Q: What does r2SCAN+rVV10 give for V2SiTe4 (P21/c)?
A: The calculated least direct gap is 0.91 eV and the calculated band gap with spin-orbit coupling is 0.82 eV.

Q: What does r²SCAN give for L12 triiron aluminide (Pm-3m, cubic)?
A: The unscreened plasma energy of free electrons is 3.80 eV, the lowest plasmon is 7.73 eV, the plasmonic quality −ε1/ε2 at 633 nm is 0.57, the sunlight absorbed by an opaque piece is 36 %, the daylight through a 10 nm film is 21 % and the mean interband ε2 from 800 to 2500 nm is 47.

Q: What does r2SCAN with spin–orbit coupling give for C2H7N7O3 (Fdd2)?
A: The valence spin splitting is 1 meV and the conduction spin splitting is 0.00 meV.

Task: estimate the r2SCAN+rVV10 result for Au1 Fr1 Pa1 Te3 (Cmcm, orthorhombic).
Answer: electron density of states mass 11 m_e, effective density of conduction states at 300 K 9.5e+20 per cm³, distance to the next conduction band of its spin 0.00 eV, hole density of states mass 23 m_e, effective density of valence states at 300 K 2.7e+21 per cm³ and distance to the next valence band of its spin 0.00 eV

Task: estimate the r²SCAN result for Sc6OsO12 (R-3).
Answer: electron mass (in the ab plane) 3.1 m_e and electron mass (along c) 3.4 m_e

Task: estimate the r²SCAN result for B2 Rh3 Tm1 (P6/mmm, hexagonal).
Answer: volume 12.9 Å³/atom

Task: estimate the r2SCAN+rVV10 result for C4H5BrN2S (Pca2_1, orthorhombic).
Answer: elastic constant (C11) 30.4 GPa, elastic constant (C12) 11.5 GPa, elastic constant (C13) 12.4 GPa, elastic constant (C22) 15.0 GPa, elastic constant (C23) 15.7 GPa and elastic constant (C33) 19.3 GPa

Task: estimate the r²SCAN result for Ge6 Lu1 Mn6 (P6/mmm, hexagonal).
Answer: permittivity at 633 nm (ε1) 4.9 and permittivity at 633 nm (ε2) 25

Task: estimate the r²SCAN result for Ni2 Pt1 Zr1 (I-4m2, tetragonal).
Answer: field gradient Vzz (Zr) -4.69 ×10²¹ V/m², field gradient's asymmetry (Zr) 0.00, quadrupole coupling size (Zr) 20.0 MHz and highest NQR line (Zr) 5.99 MHz

Q: What does r²SCAN give for Ca1 F8 Li2 Nb1 (I-4, tetragonal)?
A: The net moment is 0.08 μB/atom.

Task: estimate the r²SCAN result for Y2OS (P4/nmm).
Answer: wavelength (dip in reflectance) 570 nm and reflectance (dip in reflectance) 33 %

Task: estimate the r2SCAN+rVV10 result for Br8 In1 Li2 Pa1 (P2/m, monoclinic).
Answer: nearest neighbours (Li–Br) 2.44 Å, nearest neighbours (Pa–Br) 2.68 Å and nearest neighbours (In–Br) 3.05 Å

Task: estimate the r2SCAN+rVV10 shifted to the HSE06 gap result for Mo1 O8 P2 (C2/m, monoclinic).
Answer: calculated onset above band gap 0.47 eV, onset of direct absorption at 10 per μm 3.56 eV, direct absorption at 589 nm 0.00 per μm and efficiency of an ideal solar cell 0.5 μm thick by direct absorption 3.7 %

Q: What does HSE give for Cl5 Cs2 F1 Hf1 (I4mm, tetragonal)?
A: The calculated least direct gap is 5.55 eV, the calculated band gap with spin-orbit coupling is 5.52 eV and the calculated least direct gap with spin-orbit coupling is 5.52 eV.

Q: What does r²SCAN give for anti-ThCr2Si2-type Dy2BiO2?
A: The field gradient Vzz (Bi) is -81.8 ×10²¹ V/m², the field gradient's asymmetry (Bi) is 0.00, the quadrupole coupling size (Bi) is 834 MHz, the highest NQR line (Bi) is 139 MHz, the field gradient Vzz (O) is 1.02 ×10²¹ V/m² and the field gradient's asymmetry (O) is 0.00.

Q: What does r2SCAN+rVV10 give for C15H12ClF2N3O3 (P-1, triclinic)?
A: The electrons per atom (filled shells, C 2p) is 2.5, the band centre from the valence band top (filled shells, C 2p) is -5.80 eV, the electrons per atom (filled shells, H 1s) is 0.7, the band centre from the valence band top (filled shells, H 1s) is -5.66 eV, the electrons per atom (filled shells, O 2p) is 4.4 and the band centre from the valence band top (filled shells, O 2p) is -3.99 eV.

Task: estimate the r²SCAN result for AlAsO4 (P3121).
Answer: distance to the next valence band 0.00 eV

Q: What does r²SCAN give for Cu2 Pd1 Y3 (P4/mmm, tetragonal)?
A: The plasma frequency is 4.95 eV, the rms Fermi velocity is 5.33 ×10⁵ m/s, the resistivity times mean free path is 11.3 ×10⁻¹⁶ Ω m², the lowest plasma frequency is 4.15 eV, the highest plasma frequency is 5.30 eV and the resistivity times mean free path along best axis is 9.98 ×10⁻¹⁶ Ω m².

Q: What does r²SCAN give for Mo3 Nb3 W2 (Immm, orthorhombic)?
A: The width of hyperbolic range is 0.00 eV and the mean interband ε2 from 800 to 2500 nm is 35.

Q: What does r2SCAN+rVV10 give for Ba1 Ni1 Sb2 (Fmm2, orthorhombic)?
A: The calculated band gap is 0.00 eV.

Task: estimate the r²SCAN result for Ir3PdGa4 (P4/mmm).
Answer: reflectance (450 nm) 43 %, reflectance (550 nm) 46 %, reflectance (633 nm) 50 % and reflectance (650 nm) 51 %

Q: What does r²SCAN give for FeGe2 (C2/m)?
A: The nearest neighbours (Fe–Ge) is 2.41 Å.

Task: estimate the r²SCAN result for Ce4PaO10 (I4/mmm).
Answer: electrons per atom (filled shells, Pa 5f) 1.4, band centre from the Fermi level (filled shells, Pa 5f) -4.21 eV, electrons per atom (filled shells, O 2p) 4.6 and band centre from the Fermi level (filled shells, O 2p) -4.14 eV

Q: What does r²SCAN give for Ni3 Sr1 Zn2 (P6/mmm, hexagonal)?
A: The bulk modulus is 105 GPa.

Task: estimate the r²SCAN result for Ga1 La2 Pt2 (C2/c, monoclinic).
Answer: absorption of a small sphere in water (400 to 700 nm) 19 μm²/μm³ and absorption of a small sphere in water (700 to 1350 nm) 4.6 μm²/μm³

Task: estimate the r²SCAN result for AgAl2O2(AsO4) (C2/c).
Answer: mean Bader basin volume (Ag) 19.8 Å³, mean Bader basin volume (Al) 3.4 Å³, mean Bader basin volume (As) 7.6 Å³ and mean Bader basin volume (O) 15.3 Å³

Task: estimate the r2SCAN+rVV10 result for C17H14O6S (P-1, triclinic).
Answer: field gradient Vzz (S) 8.48 ×10²¹ V/m², field gradient's asymmetry (S) 0.14, quadrupole coupling size (S) 14.2 MHz and highest NQR line (S) 7.14 MHz

Q: What does r2SCAN+rVV10 give for Ag1 Se3 Te1 (C2/m, monoclinic)?
A: The colour CIELAB (L*) is 81, the colour CIELAB (a*) is -1, the colour CIELAB (b*) is -1 and the colour CIELAB (C*) is 1.

Task: estimate the r²SCAN result for Ni1 Pt1 Ru1 Ta1 (Pmmm, orthorhombic).
Answer: states at Fermi level with spin-orbit coupling 0.37 per eV per atom and cohesive energy with spin-orbit coupling 6.34 eV/atom

Q: What does r2SCAN with spin–orbit coupling give for Ag2 F2 Se1 Sr2 Te1 (P4mm, tetragonal)?
A: The valence spin splitting is 0.00 meV, the valence spin splitting coefficient α is 0.08 eV Å, the conduction spin splitting is 0.00 meV and the conduction spin splitting coefficient α is 0.07 eV Å.

Q: What does r²SCAN give for Mg1 Pt2 Sr1 Zn1 (I-4m2, tetragonal)?
A: The energy of formation is -0.81 eV/atom.

Q: What does r2SCAN+rVV10 give for Na3Bi3USe8 (R-3m)?
A: The energy above hull is 16 meV/atom, the cohesive energy is 3.55 eV/atom, the density is 6.18 g/cm³ and the formation energy with spin-orbit coupling is -0.913 eV/atom.